Computed values

Within PBEsol on HSE06 geometries, a complex of manganese in an interstitial position and a boron substitutional (Mn<sub>i</sub>–B<sub>Si</sub>) in silicon-I (charge 0, spin 2, about Cs symmetry, nucleus: Si with 4 Si at 2.35 to 2.42 Å and 1 Mn at 2.81 Å, 2.81 Å from the atom with the most spin, mean of 2 alike) is found to have a local spin population from Voronoi analysis of 0.013 electrons.